{"compound": "MnTcF6", "space_group": "P2/c", "method": "r2SCAN+U", "net spin moment [Bohr magnetons per atom]": 0.00}
{"compound": "ZrO(CO3)", "space_group": "P-1", "method": "r2SCAN+rVV10", "net spin moment [Bohr magnetons per atom]": 0.00}